vanadium niobium tantalum carbide (V₂NbTa₂C₅) (R-3m, #166); HSEsol (remark: doubtful: the cells may differ in a second way, such as a distortion that only some of them made, so their differences needn't come from the stated change); average DOS within approximately ±0.4 eV of the Fermi level: 0.300 states/eV per atom
Ca-Co-Ga compound CaCoGa₄ (Pmma, #51); DFT (PBEsol); average DOS within approximately ±0.4 eV of the Fermi level: 0.340 states/eV per atom
Hf-Pt-Al compound HfPtAl (P-62c, #190), Zr atom occupying a Hf lattice site (ZrHf), 1 of 12 replaced; HSEsol; average DOS within approximately ±0.4 eV of the Fermi level: 0.288 states/eV per atom
Ru-Co-Ni compound RuCo₂Ni (P4/mmm, #123), Au atom occupying a Ru lattice site (AuRu), Au doping level: 25%; hybrid DFT (HSE06); average DOS within approximately ±0.4 eV of the Fermi level: 0.315 states/eV per atom; spin polarisation near the Fermi level: -43.54 %; total spin magnetic moment of the cell: 26 μB; maximum atom-resolved spin moment: 2.220 μB
Hf-Ta-Cr-Al compound HfTa₂Cr₈Al (P3m1, #156); r2SCAN+SOC; average DOS within approximately ±0.4 eV of the Fermi level: 0.716 states/eV per atom
Ba-Pt-Sn compound Ba₃Pt₇Sn₂ (C2/m, #12), neutral Ba-on-Pt antisite (BaPt) (6-fold site), supercell of 36 atoms; DFT (PBEsol); average DOS within approximately ±0.4 eV of the Fermi level: 0.422 states/eV per atom
Mg2PdAu4Zn (P4/mmm), neutral Pd-on-Au antisite, 32-atom cell; DFT (PBEsol); average DOS within approximately ±0.4 eV of the Fermi level: 0.313 states/eV per atom
Y-Mn-Au compound Y₃MnAu₅ (R-3, #148), Cu atom occupying an Au lattice site (CuAu) (8-fold site), 1 of 20 replaced; DFT (PBEsol); average DOS within approximately ±0.4 eV of the Fermi level: 0.618 states/eV per atom; spin polarisation near the Fermi level: -9.97 %; total spin magnetic moment of the cell: 15.72 μB; maximum atom-resolved spin moment: 3.904 μB